First-principles data

| crystal | symmetry | theory | result |
|---|---|---|---|
| orthorhombic ClHoO3Se | No. 62 | r2SCAN meta-GGA | holmium 5d occupation number per atom 1.2; VBM-referenced center of mass of the occupied Ho 5d partial DOS -2.69 eV; selenium 4p occupation number per atom 2.1; VBM-referenced center of mass of the occupied Se 4p partial DOS -4.56 eV; chlorine 3p occupation number per atom 5.5; VBM-referenced center of mass of the occupied Cl 3p partial DOS -1.15 eV |
| monoclinic BaMn2O10Si2Ti | No. 11 | r2SCAN+U | barium 5p occupation number per atom 5.9; VBM-referenced center of mass of the occupied Ba 5p partial DOS -11.03 eV; manganese 3d occupation number per atom 4.9; VBM-referenced center of mass of the occupied Mn 3d partial DOS -3.49 eV; titanium 3d occupation number per atom 2.0; VBM-referenced center of mass of the occupied Ti 3d partial DOS -3.36 eV |
| Rh2MnSb | I4/mmm | r2SCAN meta-GGA | rhodium 4d occupation number per atom 8.5; band center ε_4d − E_F of occupied Rh states -2.98 eV; manganese 3d occupation number per atom 5.6; band center ε_3d − E_F of occupied Mn states -3.19 eV; antimony 5s occupation number per atom 1.5; band center ε_5s − E_F of occupied Sb states -11.24 eV |
| orthorhombic Cu2F8Zr | No. 23 | r2SCAN+U | copper 3d occupation number per atom 9.1; VBM-referenced center of mass of the occupied Cu 3d partial DOS -2.29 eV; zirconium 4d occupation number per atom 1.4; VBM-referenced center of mass of the occupied Zr 4d partial DOS -3.63 eV; fluorine 2p occupation number per atom 5.6; VBM-referenced center of mass of the occupied F 2p partial DOS -2.42 eV |
| monoclinic C13H16FNO | No. 4 | r2SCAN+rVV10 | carbon 2p occupation number per atom 2.8; VBM-referenced center of mass of the occupied C 2p partial DOS -4.28 eV; hydrogen 1s occupation number per atom 0.7; VBM-referenced center of mass of the occupied H 1s partial DOS -4.66 eV; oxygen 2p occupation number per atom 4.7; VBM-referenced center of mass of the occupied O 2p partial DOS -2.30 eV |
| Sc5Pt4Sn | P4/mmm | r2SCAN meta-GGA | scandium 3d occupation number per atom 1.8; band center ε_3d − E_F of occupied Sc states -2.88 eV; platinum 5d occupation number per atom 9.0; band center ε_5d − E_F of occupied Pt states -3.88 eV; tin 5s occupation number per atom 1.5; band center ε_5s − E_F of occupied Sn states -7.76 eV |
| rhombohedral Fr6O6Po | No. 148 | r2SCAN+rVV10 | polonium 6p occupation number per atom 1.4; VBM-referenced center of mass of the occupied Po 6p partial DOS -3.61 eV; oxygen 2p occupation number per atom 5.2; VBM-referenced center of mass of the occupied O 2p partial DOS -1.01 eV |
| triclinic ClCoO6Se2Sm | No. 2 | r2SCAN+U | chlorine 3p occupation number per atom 5.6; VBM-referenced center of mass of the occupied Cl 3p partial DOS -2.08 eV; oxygen 2p occupation number per atom 4.9; VBM-referenced center of mass of the occupied O 2p partial DOS -2.99 eV |
| orthorhombic Pd2RuTe2 | No. 72 | r2SCAN meta-GGA | palladium 4d occupation number per atom 9.3; band center ε_4d − E_F of occupied Pd states -2.79 eV; ruthenium 4d occupation number per atom 7.4; band center ε_4d − E_F of occupied Ru states -2.46 eV; tellurium 5s occupation number per atom 1.7; band center ε_5s − E_F of occupied Te states -12.22 eV |
| Hf2AuZn6 | P-3m1 | r2SCAN meta-GGA | hafnium 5d occupation number per atom 3.6; band center ε_5d − E_F of occupied Hf states -1.89 eV; gold 5d occupation number per atom 9.6; band center ε_5d − E_F of occupied Au states -5.46 eV; zinc 3d occupation number per atom 10; band center ε_3d − E_F of occupied Zn states -7.61 eV |
| tetragonal GaTi2W | No. 123 | r2SCAN meta-GGA | gallium 4p occupation number per atom 2.6; band center ε_4p − E_F of occupied Ga states -2.61 eV |
| tetragonal Cs3F10ORe2 | No. 139 | r2SCAN meta-GGA | fluorine 2p occupation number per atom 5.6; VBM-referenced center of mass of the occupied F 2p partial DOS -5.20 eV |
| monoclinic Br4KOV | No. 5 | r2SCAN+rVV10 | bromine 4p occupation number per atom 5.4; VBM-referenced center of mass of the occupied Br 4p partial DOS -1.54 eV |
| monoclinic AgInMg2Se4 | No. 8 | r2SCAN+rVV10 | silver 4d occupation number per atom 9.8; VBM-referenced center of mass of the occupied Ag 4d partial DOS -3.13 eV; indium 5s occupation number per atom 1.0; VBM-referenced center of mass of the occupied In 5s partial DOS -6.58 eV; indium 5p occupation number per atom 1.6; selenium 4p occupation number per atom 5.0 |
| tetragonal Co2SrZn9 | No. 141 | r2SCAN meta-GGA | cobalt 3d occupation number per atom 8.1; band center ε_3d − E_F of occupied Co states -2.00 eV; zinc 3d occupation number per atom 10; band center ε_3d − E_F of occupied Zn states -7.50 eV |
| monoclinic CoO5SrTe | No. 15 | r2SCAN+U | cobalt 3d occupation number per atom 7.2; VBM-referenced center of mass of the occupied Co 3d partial DOS -2.61 eV; tellurium 5s occupation number per atom 0.7; VBM-referenced center of mass of the occupied Te 5s partial DOS -10.34 eV; tellurium 5p occupation number per atom 1.2; VBM-referenced center of mass of the occupied Te 5p partial DOS -6.24 eV |
| monoclinic Ag2NiO4Rh | No. 10 | r2SCAN+U | silver 4d occupation number per atom 9.7; band center ε_4d − E_F of occupied Ag states -3.72 eV; nickel 3d occupation number per atom 8.2; band center ε_3d − E_F of occupied Ni states -3.24 eV; rhodium 4d occupation number per atom 7.1; band center ε_4d − E_F of occupied Rh states -2.88 eV |
| rhombohedral F6GaInK2 | No. 148 | r2SCAN meta-GGA | potassium 3p occupation number per atom 6.0; VBM-referenced center of mass of the occupied K 3p partial DOS -12.32 eV; indium 5s occupation number per atom 1.8; VBM-referenced center of mass of the occupied In 5s partial DOS -1.26 eV; indium 5p occupation number per atom 0.4; VBM-referenced center of mass of the occupied In 5p partial DOS -4.23 eV |
| hexagonal Cu4Ge2Zr3 | No. 189 | r2SCAN meta-GGA | zirconium 4d occupation number per atom 3.2; band center ε_4d − E_F of occupied Zr states -2.44 eV; copper 3d occupation number per atom 9.7; band center ε_3d − E_F of occupied Cu states -3.39 eV; germanium 4s occupation number per atom 1.4; band center ε_4s − E_F of occupied Ge states -9.48 eV |
| orthorhombic GaIn2Ir2 | No. 72 | r2SCAN meta-GGA | iridium 5d occupation number per atom 8.1; band center ε_5d − E_F of occupied Ir states -2.64 eV; indium 5s occupation number per atom 1.1; band center ε_5s − E_F of occupied In states -6.05 eV; indium 5p occupation number per atom 2.0; band center ε_5p − E_F of occupied In states -3.83 eV |
| monoclinic N2Sr3 | No. 12 | r2SCAN meta-GGA | nitrogen 2p occupation number per atom 4.8; VBM-referenced center of mass of the occupied N 2p partial DOS -0.80 eV |
| trigonal CuNiSb2 | No. 164 | r2SCAN meta-GGA | nickel 3d occupation number per atom 8.9; band center ε_3d − E_F of occupied Ni states -2.31 eV; copper 3d occupation number per atom 9.7; band center ε_3d − E_F of occupied Cu states -3.40 eV; antimony 5s occupation number per atom 1.8; band center ε_5s − E_F of occupied Sb states -9.67 eV |
| cubic F6Rb2RhTl | No. 225 | r2SCAN meta-GGA | rubidium 4p occupation number per atom 6.0; VBM-referenced center of mass of the occupied Rb 4p partial DOS -10.19 eV; thallium 6s occupation number per atom 1.8; VBM-referenced center of mass of the occupied Tl 6s partial DOS -2.87 eV; thallium 6p occupation number per atom 0.4; VBM-referenced center of mass of the occupied Tl 6p partial DOS -5.20 eV |
| orthorhombic Mg2N3Nb | No. 36 | r2SCAN meta-GGA | niobium 4d occupation number per atom 3.0; VBM-referenced center of mass of the occupied Nb 4d partial DOS -2.78 eV; nitrogen 2p occupation number per atom 4.5; VBM-referenced center of mass of the occupied N 2p partial DOS -1.71 eV |